First-principles data

formula; theory; surface energy [J/m²]; mean surface stress [N/m]; distance to a phase boundary [eV]; segregation energy [eV]
P in +3.5% strained Si(001) in the presence of Cl (Δμ = 0 eV); r2SCAN; 0.380; 0.253; 1.00; -0.328